Computed values

compound & space group & system & functional & formation energy per atom [eV/atom] \\
\hline
La5Bi3O12 & P2_12_12_1, orthorhombic & - & r²SCAN+U & -2.87 \\
Cd3TeSeS & P3m1, trigonal & - & r²SCAN+rVV10 & -0.64 \\
MnNb17O18 & Pmmm, orthorhombic & - & DFT-r2SCAN & -2.19 \\
BaCe2Ir5 & R-3m, rhombohedral & - & DFT-r2SCAN & -0.61 \\
Y10Pt5Bi & Aea2, orthorhombic & - & DFT-r2SCAN & -1.02 \\
Al7Ti7GeBO28 & P1, triclinic & non-spin-polarized & DFT-HSE06 & -2.96 \\
Gd3ZnO & Pm-3m, cubic & - & r²SCAN+rVV10 & -1.34 \\
Mn2Fe2BSbAs & P4/m, tetragonal & - & DFT-r2SCAN & -0.16 \\
Hf9C4N6 & P-1, triclinic & - & DFT-r2SCAN & -1.58 \\
Ga23Si2As12P11 & P3m1, trigonal & - & DFT-HSE06 & -0.44 \\
MgTaN2 & I4_1/amd, tetragonal & - & r²SCAN+rVV10 & -1.36 \\
Cu4SnSiTe6 & P1, triclinic & - & r²SCAN+rVV10 & -0.11 \\
PdZn15Ge8Si8As32 & P-4, tetragonal & - & r²SCANh & -0.25 \\
Ni5Pt3 & R-3m & - & DFT-r2SCAN & -0.09 \\
Ac3O4 & P-3m1, trigonal & - & DFT-r2SCAN & -3.41 \\
Ta2FeAl3 & R-3m, rhombohedral & - & DFT-r2SCAN & -0.37 \\
NiPtO3 & P-1, triclinic & - & r²SCAN+U & -0.90 \\
Zr8Ga3Ge11BiTe & Amm2, orthorhombic & - & DFT-r2SCAN & -0.63 \\
Li2CaSn2Te4 & R-3m & - & DFT-r2SCAN & -0.89 \\
cesium orthotitanate & P2_1/c, monoclinic & - & DFT-r2SCAN & -2.22 \\
Cs3Sc8Zr4O8N8 & P3 & - & r²SCAN+rVV10 & -2.65 \\
Ca15Mg6Sb4As2S12 & C2/m, monoclinic & - & r²SCAN+rVV10 & -1.78 \\
Ti3O & Pmma, orthorhombic & - & DFT-r2SCAN & -1.53 \\
CuV3O9 & C2/c, monoclinic & - & DFT-r2SCAN & -2.06 \\